Simulation summary

monoclinic Mg₈RhBi₂ in C2/m
functional: r2SCAN
D(E_F): 0.32 per eV per atom

tetragonal Mg₂AuIn₈ in P4/mmm
functional: r2SCAN
D(E_F): 0.41 per eV per atom

tetragonal Ti₄MoPd in P4/mmm
functional: r2SCAN
D(E_F): 1.14 per eV per atom

LaCo in R-3m
functional: r2SCAN+rVV10
D(E_F): 0.73 per eV per atom

orthorhombic TaCoAu in Cmcm
functional: r2SCAN
D(E_F): 0.37 per eV per atom

tetragonal HfPd₂Au in P4/mmm
functional: r2SCAN
D(E_F): 0.31 per eV per atom

cubic NbMn₄Fe in F4̄3m
functional: r2SCAN
D(E_F): 0.69 per eV per atom

rhombohedral Ta₃Fe₈Pt in R3m
functional: r2SCAN
D(E_F): 0.75 per eV per atom